## Si(001)-2×1 surface without adsorbates, band of the antisymmetric B-H stretch of BH2 bonded to Si (one mode per cell) at the reacting site after the step BH3(g) → BH2* + H* (at the two atoms of one dimer (bare Si and bare Si)), lateral cell size 2.4 nm²
r2SCAN+rVV10 results
remark: not checked against measurements; this method's intensities are noisy on Si and Ge, and weak ones by twofold or more; the product may have lower forms
infrared intensity I_⊥ (per cell, field perpendicular to the surface plane): 0.1 km/mol

## (101)-oriented alpha-cristobalite SiO2 with 4.9 Q3 Si-OH surface sites per nm², band of the bend of CH bonded to two C and Hf (the 4th highest in wavenumber of 5 such; 6 modes per cell) at the reacting site after the step O-H* + Hf(MeCp)2Me(OMe) → O-Hf(MeCp)2(OMe)* + CH4, lateral cell size 1.6 nm²
rev-vdW-DF2 results
remark: not checked against measurements; the product may have lower forms
infrared intensity I_⊥ (per cell, field perpendicular to the surface plane): 34 km/mol